With HSE, we obtain for Br substituting for O in Sc9In3O2 in P-3m1 (1 in 4) a substitutional energy of 5.86 eV.
Calculations on Fe substituting for Ge in α-cristobalite GeO2 in P41212 (1 in 8) with TM (remark: doubtful: it includes the strain energy of another functional's geometry) yield a substitutional energy of 2.77 eV.
With vdW-DF-cx, we obtain for a Co_Ag center in rhombohedral AgNCO in R-3 (1 out of 6) (remark: doubtful: it includes the strain energy of another functional's geometry) a substitutional energy of 0.70 eV.
With GGA-PBEsol, we obtain for a Zn_Ni center (site 3 of 3) in orthorhombic Mn2Ni5Ge in Pbam (1 out of 20) a substitutional energy of 0.38 eV.
With HSE, we obtain for a Li_Cu center (next to 10 Cu and 2 In) in cubic Cu7In in Fm-3m (1 out of 28) (remark: doubtful: it includes the strain energy of another functional's geometry) a substitutional energy of -0.31 eV.
Calculations on Ge substituting for Si (7-fold site) in Pd2AuSi4 in R-3m (1 in 28) with LDA (remark: doubtful: it includes the strain energy of another functional's geometry) yield a substitutional energy of 0.28 eV.
With BEEF-vdW, we obtain for a Pb_Zr center in rhombohedral LaZrN2 in R-3m (1 out of 7) a substitutional energy of 5.55 eV.
Calculations on a Sn_Sb center in monoclinic CdSbP in C2 (1 out of 8) with r²SCAN+SOC (remark: doubtful: it includes the strain energy of another functional's geometry) yield a substitutional energy of 0.78 eV.
Calculations on a Fe_Pd center (next to 4 Mn and 8 Pt) in monoclinic MnPt4Pd3 in C2/m (1 out of 12) with GGA-PBEsol yield a substitutional energy of -0.08 eV.
Calculations on a Te_Sb center in orthorhombic Sr2ZnSb2 in Ibam (1 out of 12) with N12 (remark: doubtful: it includes the strain energy of another functional's geometry) yield a substitutional energy of -0.63 eV.
Calculations on an Ag_Cu center (site 2 of 3) in gamma-copper molybdate in P-1 (1 out of 6) with GGA-PBEsol (remark: doubtful) yield a substitutional energy of 1.51 eV.
With r²SCAN, we obtain for an Ag_Au center in cubic BaAu4Bi in F-43m (1 out of 16) a substitutional energy of 0.09 eV.